First-principles data

## monoclinic PtSnS2Se2 (C2/m), free-standing 2D crystal, 1 ML
HSE06@PBE results
electron affinity χ: 4.49 eV

## Ga5Al3Te2Se2S4, free-standing 2D crystal
r²SCAN results
remark: doubtful
electron affinity χ: 3.61 eV